| Formula | Space group | Case | Theory | Remark | Result |
|---|---|---|---|---|---|
| gallium nitride | - | gallium-site mercury (HgGa), +1 charge state, spin-1, near-Cs symmetry | PBEsol on HSE06 geometries | - | net spin on all the Ga atoms 0.02 electrons; net spin on all the Hg atoms 0.14 electrons; net spin on all the N atoms 1.84 electrons |
| hafnium silicate | I4₁/amd | hafnium-site nickel (NiHf), ground-state configuration in each charge state | DD-r2SCAN | the supercell may bias an open shell's anisotropy; not checked against measurements | lowest principal value of the elastic dipole (positive if it expands the crystal) (charge -1, Fermi level at the valence band top) -8.8 eV; middle principal value of the elastic dipole (positive if it expands the crystal) (charge -1, Fermi level at the valence band top) -5.8 eV; highest principal value of the elastic dipole (positive if it expands the crystal) (charge -1, Fermi level at the valence band top) -0.4 eV |
| reaction Ti(CH3CH(CH3)O)4* → Ti(CH3CH(CH3)O)3* + CH3CH(CH3)O* on Si-terminated C54-TiSi2(111) precovered with 3.3 N(CH3)2 per nm² | - | 1.82 nm² of surface per periodic cell | optB88-vdW//rev-vdW-DF2 | the same calculation in rev-vdW-DF2 missed its lab check on clean surfaces' barriers; only an estimate, as no saddle converged | activation barrier from the adsorbed reactant 1.94 eV; energy of the transition state relative to the gas-phase reactant 0.75 eV |
| the reaction Ir(EtCp)(chd)* → Ir(EtCp)* + chd* on Ir(211) precovered with 7.7 NH per nm² | - | 1.82 nm² cell, chd: 1,3-cyclohexadiene | rev-vdW-DF2 | this method missed its lab check on clean surfaces' barriers; an adsorbate's ring lies on the surface, and has nearly left its metal; the barrier may be too high, as the path starts above the reactants' lowest state | activation barrier from the adsorbed reactant 1.16 eV |